Simulation summary

compound	space group	case	observed	method	remark	result
Ta2Sm2O7Cl2	C2/m	-	-	r²SCAN	-	formation energy per atom -3.29 eV/atom
IrPSe	Pca21	-	-	r²SCAN	-	high-frequency dielectric constant ε_∞ (r2SCAN) 13.66
MgNaAs	P4/nmm	-	-	r2SCANh	-	formation energy per atom -0.81 eV/atom
Os4Nb3Ta2	I4/mmm	-	-	r²SCAN	-	theoretical bandgap energy 0.00 eV
BaRh2Zn	R-3m	compare: structure	-	DFT-LDA	-	V_0 (LDA) 17.94 A^3/atom; LDA-calculated formation enthalpy ΔH_f at 0 K -0.291 eV/atom
AlIr3NiSi3	R3	-	-	r²SCAN	-	density ρ 11.95 g/cm^3; E_hull (compound itself excluded from the hull) 75 meV atom⁻¹; cohesive energy 6.14 eV/atom; N(E_F) 0.07 per eV per atom
Pd2DySb	P63/mmc	-	-	GGA-PBE	4f moments left out	net magnetic moment μ 0.00 μB/atom
ScYSe3	Fddd	-	-	r2SCAN+rVV10	-	density ρ 4.75 g/cm^3; E_hull (compound itself excluded from the hull) 25 meV atom⁻¹; cohesive energy 5.39 eV/atom
YPdGa2	Cmcm	-	-	GGA-PBEsol	-	formation energy per atom -0.86 eV/atom
OsGd2Li	Fm-3m	-	-	GGA-PBEsol	-	f-electron excitation energy to the unoccupied bands in the Hubbard-I approximation 7.2 eV
α-VAgO3	-	-	-	r²SCAN	-	net magnetic moment μ 0.00 μB/atom
chalcopyrite ZnSiAs2	-	-	density 4.7 g/cm³ (chalcopyrite)	r²SCAN	-	density ρ 4.71 g/cm^3; E_hull (compound itself excluded from the hull) -106 meV atom⁻¹; cohesive energy 3.25 eV/atom